Cd₅CuRh₄ [P4/m, #83] by r²SCAN → modulus of rigidity 49 GPa, Young modulus 131 GPa
Ni₅SiTe₂ [I4/mmm, #139] by r²SCAN → modulus of rigidity 27 GPa, Young modulus 63 GPa
LaSn [Pnma, #62] by r²SCAN → modulus of rigidity 36 GPa, Young modulus 89 GPa
CuMg₄O₅ [P1, #1] by r2SCAN+U → modulus of rigidity 99 GPa, Young modulus 247 GPa
IMg₈MoSb₁₅Sn₇ [P1, #1] by r2SCAN+rVV10 → modulus of rigidity 14 GPa, Young modulus 37 GPa
KLa₇Pt₂Rh₂Te₆ [P3̄m1, #164] by r2SCAN+rVV10 → modulus of rigidity 20 GPa, Young modulus 55 GPa
C₄WZr₃ [P6₃/mmc, #194] by r²SCAN → modulus of rigidity 190 GPa, Young modulus 461 GPa
Al₈CsRh₁₀Te₂ [P4/mmm, #123] by r²SCAN → modulus of rigidity 60 GPa, Young modulus 147 GPa
InRu₃Sc₄ [P4/mmm, #123] by r²SCAN → modulus of rigidity 55 GPa, Young modulus 145 GPa
LuMnSi₂ [C2/m, #12] by r²SCAN → modulus of rigidity 62 GPa, Young modulus 154 GPa
KNbO2 [R3m] by r²SCAN → modulus of rigidity 91 GPa, Young modulus 227 GPa
antimonselite (Sb₂Se₃) by r2SCAN+rVV10 → modulus of rigidity 14 GPa, Young modulus 36 GPa